DFT results

- TS(NiCl2 + Si2Cl6 → Ni(SiCl3)Cl + SiCl4, gas-phase silylation), reaction path with spin multiplicity 1: ωB97X-D3(BJ) (remark: spin-contaminated) Si-Cl distance (forming bond) 3.26 Å, Si-Cl Mayer bond order (forming bond) 0.05
- the gas-phase protolysis SiCl2I2 + HI → SiClI3 + HCl: ωB97X-D3(BJ) Si-Cl distance (reacting bond in the first reactant) 2.03 Å, Si-Cl Mayer bond order (reacting bond in the first reactant) 1.25, Hirshfeld charge on the Si in the first reactant 0.24 e, H-I distance (reacting bond in the second reactant) 1.61 Å, H-I Mayer bond order (reacting bond in the second reactant) 0.99
- gas-phase ligand-exchange TS for ZrH2Cl2 + SiH4 → ZrH3Cl + SiH3Cl, reaction path with spin multiplicity 1: ωB97X-D3(BJ) Si-Cl distance (forming bond) 2.30 Å, Si-Cl Mayer bond order (forming bond) 0.71